With DFT-r2SCAN, we obtain for Cs₂MgGeCl₆ (Fm3̄m) (constrained to the Cs₂CdGeCl₆ lattice) a calculated E_gap of 3.50 eV.
Calculations on Nb₂CSe₂ (R3̄m) with rev-vdW-DF2 yield a near-Fermi-level density of states (DOS, window half-width ≈ 0.2 eV) of 0.220 states/eV per atom.
With DFT-r2SCAN, we obtain for ordered Ti₂Mo₀.₅W₀.₅C₂ (Pm) (-0.75% isotropic strain within the (001) plane) a cell length a of 5.221 angstrom, a unit-cell parameter b of 3.015 angstrom, a length of lattice vector c of 7.503 angstrom, a volumetric mass density of 7.506 g/cm³, an average nearest-neighbor distance ⟨d_NN⟩ of 2.105 angstrom and a shortest Ti–neighbor distance in the first coordination shell of 2.084 angstrom.
Calculations on CsSnSb (P3m1) with DFT-HSE06 yield a calculated minimum direct energy gap of 0.542 eV.
Calculations on MoRh₂Si (P4/mmm) with r²SCAN+SOC yield a near-Fermi-level density of states (DOS, window half-width ≈ 0.4 eV) of 0.590 states/eV per atom.
With DFT (LDA), we obtain for RbMg4SbBi2 (P4/mmm) a B_0 of 26 GPa.
With optPBE-vdW, we obtain for ZrPt₂S₂Te₄ (P3m1) (at p = 1 GPa) a calculated E_gap of 0.00 eV.
With DFT-PBEsol, we obtain for ordered In₀.₇₅Ga₀.₂₅As₀.₂₅P₀.₂₅Sb₀.₅ (Cm) (-1.5% isotropic strain within the (001) plane) a lowest zone-center optical phonon frequency (negative if imaginary) of 31.93 cm^-1.
Calculations on Sc₂ZrPdCu₂Al₃ (Amm2) with PET-OMat-S (machine-learned potential) yield a modulus of rigidity (Hill average) of 41.40 GPa, a Young's modulus (Voigt–Reuss–Hill average) of 109.7 GPa, a ν_VRH of 0.325, a longitudinal sound velocity v_l (polycrystalline) of 5.478 km s⁻¹, a S-wave velocity of the polycrystalline material of 2.790 km s⁻¹ and a Θ_D (elastic) of 360.6 K.
With DFT-HSE06, we obtain for HfAuAl (P6̄m2) a formation enthalpy of -0.59 eV per atom.
Calculations on LaTi₂Zn (P4/mmm) (constrained to the LaSc₂Zn lattice) with DFT-r2SCAN yield a (ρλ)_c of 15.51 10⁻¹⁶ Ω m².
Calculations on YNiGa2 (R-3m) with HSE12 (remark: without LO-TO splitting) yield a top zone-centre optical mode of 245 cm^-1.